We ran HSE06 on rhombohedral Al4Ir2Mn in R-3m and found that its net magnetization is 0.50 μ_B/atom.

We ran r2SCAN on an As atom occupying a Se lattice site (site 1 of 4) in monoclinic Cd3PbSe4 in Pm (with 6.25% arsenic) and found that its theoretical largest energy gap near the Fermi level is 0.486 eV and its theoretical energy of the lowest unoccupied state relative to the highest occupied state is 0.000 eV.

We ran r2SCAN on trigonal TiZrHf4N6 in P3 and found that its average DOS within approximately ±0.4 eV of the Fermi level is 0.269 states/eV per atom.

When a two-dimensional (2D) nanosheet of trigonal CdPb2I6 in P-31m (2-layer slab) is calculated with r²SCAN+D3(BJ), the ionization energy is 6.51 eV.

We ran r2SCAN on neutral interstitial Cu in trigonal FeBaS2O8 in P-3 (36-site supercell, all Δμ = 0 relative to the elemental phases) and found that its E_form is 3.08 eV.

When monoclinic Zn3Hg3Se4Te2 in Cm is calculated with PBEsol, the volume per atom is 27.4 Å³ per atom.

When a B atom occupying a C lattice site (next to 6 Hf) in monoclinic Ta4Hf2C5 in C2/m (1 of 15 replaced) is calculated with r²SCAN+rVV10, the average DOS within approximately ±0.4 eV of the Fermi level is 0.324 states/eV per atom.

We ran MS1 on a P atom occupying a Ge lattice site in rutile GeO2 (1 of 16 replaced) (remark: doubtful: it includes the strain energy of another functional's geometry) and found that its substitutional energy is 1.47 eV.

We ran PBEsol on monoclinic AlCsSe2 in C2/c and found that its volume per atom is 33.2 Å³ per atom.

When AcLaTl2TeSe3 in Pm is calculated with r2SCAN, the formation enthalpy is -1.58 eV atom⁻¹.

We ran r²SCAN+D4 on a Si atom occupying an Al lattice site (5-fold site) in tetragonal Al4Ba in I4/mmm ((001)-oriented, in-plane biaxial strain of -1.5%, 1 of 20 sites doped) and found that its average DOS within approximately ±0.4 eV of the Fermi level is 0.314 states/eV per atom.

We ran r²SCAN+rVV10 on an Ag atom occupying a Zn lattice site (site 4 of 4) in trigonal Zn2MgO3 in P3m1 (1 of 16 replaced) and found that its substitutional energy is 4.25 eV.

When a Te atom occupying a S lattice site (site 3 of 7) in a sheet of ordered WS1.4Se0.6 (1 of 14 replaced) is calculated with HSE06 (remark: doubtful), the E_vac − E_CBM is 3.48 eV.

We ran r2SCAN on a monoclinic TaSiC2(0 1 0) slab in Cm (t_film = 8.1 Å) and found that its average nearest-neighbor distance is 1.890 Å, its slab thickness d between the centres of the outermost atoms is 6.743 Å and its shortest nearest-neighbor distance is 1.794 Å.

When Ni3GeSi in P-6m2 is calculated with r2SCAN, the cell parameter a is 3.792 Å, the unit-cell parameter c is 4.898 Å, the crystallographic density D_x is 7.537 g cm⁻³, the average nearest-neighbor distance is 2.338 Å and the shortest nearest-neighbor distance is 2.189 Å.

We ran WC on tetragonal Fe3B2 in P4/mbm and found that its average DOS within approximately ±0.4 eV of the Fermi level is 0.760 states/eV per atom, its spin polarisation of the electronic states near the Fermi level is -23.71 % and its highest spin moment of any atom is 2.107 Bohr magnetons.

We ran PBEsol on a rhombohedral AlPrH6(11-20) slab in R-3m (t_film = 15.7 Å) and found that its highest spin moment of any atom is 1.846 Bohr magnetons.

We ran HSE06 on a neutral Ti-on-Hf antisite in Hf2Ti4In2C in I4/mmm (36-atom cell, from the pure elements) (remark: doubtful: it includes the strain energy of another functional's geometry) and found that its E_form is 0.06 eV.

We ran PBEsol on tetragonal Al2CuSe4 in P-42m and found that its average DOS within approximately ±0.4 eV of the Fermi level is 0.486 states/eV per atom.

We ran HSE03 on monoclinic TiPt2Ni2Si3 in P2 (remark: doubtful: it includes the strain energy of another functional's geometry) and found that its ΔH_mix relative to Ni4TiSi3 (Cmm2) and Pt4TiSi3 (Cmm2) is 24.30 meV atom⁻¹.

When Bi substituting for Sn (next to 4 S and 2 Se) in Hf2Sn2S7Se in Pm (1 in 4) is calculated with r²SCAN+D3(BJ) (remark: doubtful), the substitutional energy is 1.09 eV.

We ran HSE06 on an I atom occupying a S lattice site (site 3 of 3) in a sheet of ordered ZrS1.75Se0.25 (1 of 21 replaced) (remark: doubtful: the k-mesh, or the interpolation on it, may be too coarse) and found that its E_vac − E_F is 5.16 eV.

When orthorhombic SnAu2S2Te in Cmc21 is calculated with PBEsol+D3(BJ), the theoretical band gap E_g is 0.79 eV.

When rhombohedral Cu5AgNi in R3m is calculated with r²SCAN+rVV10, the theoretical band gap E_g is 0.00 eV.

When a neutral vacancy on the Hf sublattice (site 3 of 3) in triclinic Hf5ScN5 in P-1 (cell size N_atoms = 33) is calculated with optB88-vdW, the average DOS within approximately ±0.4 eV of the Fermi level is 0.318 states/eV per atom.

When an orthorhombic In2Mg5Sr(0 1 0) slab in Immm (t_film = 13.0 Å) is calculated with TM (remark: doubtful: it includes the strain energy of another functional's geometry), the surface energy is 0.76 J/m2.

When the (100) surface of HgGeSe in Pmn21 (7.8 Å film) is calculated with r2SCAN, the E_vac − E_CBM is 4.02 eV.

When a monoclinic CuRhSe4(1 0 0) slab in P2/m (t_film = 14.4 Å) is calculated with r2SCAN, the average DOS within approximately ±0.2 eV of the Fermi level is 0.548 states/eV per atom.

We ran PBEsol on a rhombohedral B4PAsSb2(11-20) slab in R3m (t_film = 7.0 Å) and found that its ionization energy is 5.08 eV.

We ran r²SCAN+SOC on tetragonal AuPt5 in P4/mmm and found that its average DOS within approximately ±0.4 eV of the Fermi level is 1.167 states/eV per atom.

We ran PBEsol on a neutral P vacancy in CaMgPO4F in C2/c (48-atom cell) and found that its net spin magnetic moment per cell is 1 Bohr magnetons and its highest spin moment of any atom is 0.358 Bohr magnetons.

We ran r2SCAN on Nd substituting for La in LaCoH6 in R-3m (1 in 4) and found that its substitutional energy is 0.91 eV.